Computed values

PBEsol predicts that W<sub>6</sub>PtCu (Pm-3, No. 200) has a DOS within ~0.2 eV of E<sub>F</sub> of 0.877 states/eV per atom.
optB88-vdW gives Ta<sub>2</sub>CN (P-6m2, No. 187) (+2.4% uniaxial strain parallel to [0001]) a wavenumber of the lowest-lying optical phonon at the Brillouin zone centre (negative if imaginary) of 118.4 cm⁻¹.
PW91 gives TaNbP<sub>2</sub> (Imm2, No. 44) a ΔE<sub>f</sub> of -0.99 eV/atom.
PBE predicts that Al8As7P (Pmm2) has a hole effective mass (harmonic mean over directions) of 0.252 m_e.